According to PW91, a 2D sheet of SnSeTe (+2.4% biaxial strain in its plane) (remark: doubtful) has a work function Φ of 5.32 eV.
According to DFT (PBEsol), a 2D sheet of TiPS₄ (on the lattice of CrPS4) has a work function Φ of 4.90 eV.
According to PW91, a 2D sheet of ordered VS₀.₅Se₁.₅ (on the lattice of W2SSe3) (remark: doubtful) has a work function Φ of 5.47 eV.
At the DFT (PBEsol) level, a 2D sheet of HfSnSe₂Te₂ (remark: doubtful) shows a work function Φ of 5.21 eV.
At the DFT (PBE) level, a 2D sheet of TaSnS₄ (+1% biaxial strain in its plane) shows a work function Φ of 5.64 eV.
According to DFT (PBEsol), a 2D sheet of MnPTe₃ has a work function Φ of 4.56 eV.
At the DFT (PBEsol) level, a 2D sheet of VSSe (on the lattice of MoSSe) shows a work function Φ of 5.68 eV.
According to DFT (PBEsol), a 2D sheet of TiSnTaSe₆ (on the lattice of TiSnTaS6) has a work function Φ of 4.95 eV.
At the DFT (PBEsol) level, a 2D sheet of MoReSe₃S (+2.4% uniaxial strain along a shortest lattice vector) shows a work function Φ of 4.23 eV.
According to hybrid DFT (HSE06), a 2D sheet of CoPd₅I₂ (remark: doubtful: this k-mesh is coarse for a metal) has a work function Φ of 4.65 eV.
According to MS2, a 2D sheet of ordered MoS₁.₅Se₀.₅ (on the lattice of Sn2S3Se) (remark: doubtful) has a work function Φ of 5.50 eV.
According to WC, a 2D sheet of YCl has a work function Φ of 4.56 eV.
At the r2SCAN+SOC level, a sheet of MoReS4 (+1.5% biaxial strain in its plane) shows a work function Φ of 4.48 eV.
According to DFT (PBE), a sheet of TaS2 has a work function Φ of 5.92 eV.
According to DFT (PBEsol), a 2D sheet of Pd₅AlI₂ (-0.75% uniaxial strain in its plane, at right angles to a shortest lattice vector) has a work function Φ of 4.31 eV.
According to DFT (PBE), a 2D sheet of Nb₃S₄Se₂ (remark: doubtful) has a work function Φ of 5.83 eV.